Formula  Space group  System  Method  Remark  Result
TaW8  I4/mmm  point defect v_W (q = 0) (next to 2 Ta and 6 W), periodic cell with 27 atoms  GGA-PBEsol  doubtful  density of states within about 0.4 eV of the Fermi energy 0.548 states/eV per atom
Cs2PtF4Cl2(100) slab  I4/mmm  film thickness 3.5 Å  HSE12  -  EA 3.48 eV
ZrTiPd2Cu2Al2  P-4m2  -  AM05  -  density of states within about 0.4 eV of the Fermi energy 0.453 states/eV per atom
NbRuP(001) slab  Pnma  film thickness 10.7 Å  HSE  -  calculated band-gap energy 0.00 eV